Calculated properties

Al3Ga5C6 [Pm] was studied in r²SCAN0 (remark: doubtful: it includes the strain energy of another functional's geometry), where its ΔH_mix relative to Al4C3 (R-3m) and Ga4C3 (R-3m) equals 8.797 meV/atom.
Al1 C6 Ga7 [Pm] was studied in PBEsol+D3(BJ) (remark: doubtful: it includes the strain energy of another functional's geometry), where its ΔH_mix relative to Al4C3 (R-3m) and Ga4C3 (R-3m) equals 5.784 meV/atom.